Within PBEsol, hexagonal Y3Sc3PtSi2 (P-62m, hexagonal) is found to have an enthalpy of formation of -0.8 eV per atom.